ullmannite-type IrSbSe (space group No. 198) by r²SCAN with spin-orbit coupling -> r2SCAN spin splitting at the valence band maximum 176 meV, conduction-band-edge spin splitting calculated with r²SCAN 71 meV, r2SCAN VBM valley splitting 0.000 meV
LiCu2AsS4 (space group No. 121) by r²SCAN with spin-orbit coupling -> r2SCAN spin splitting at the valence band maximum 0.000 meV, linear spin-splitting coefficient at the valence band maximum (r2SCAN) 0.08 eV Å, Rashba character of the spin texture around the valence band maximum in r²SCAN 0.00 %, conduction-band-edge spin splitting calculated with r²SCAN 0.000 meV, linear spin-splitting coefficient at the conduction band minimum (r2SCAN) 0.03 eV Å
Cs3NbCl8 (space group P63mc) by r²SCAN with spin-orbit coupling -> r2SCAN spin splitting at the valence band maximum 11 meV, linear spin-splitting coefficient at the valence band maximum (r2SCAN) 0.05 eV Å, Rashba character of the spin texture around the valence band maximum in r²SCAN 100 %, uniaxial share of the spin texture around the valence band maximum, calculated with r2SCAN 50 %, overall single-axis fraction of the VBM spin texture (r2SCAN) 50 %
Ba8Bi4O17 (space group No. 8) by r²SCAN with spin-orbit coupling -> r2SCAN spin splitting at the valence band maximum 0.000 meV, linear spin-splitting coefficient at the valence band maximum (r2SCAN) 0.05 eV Å, Rashba character of the spin texture around the valence band maximum in r²SCAN 0.00 %, conduction-band-edge spin splitting calculated with r²SCAN 7 meV, linear spin-splitting coefficient at the conduction band minimum (r2SCAN) 0.10 eV Å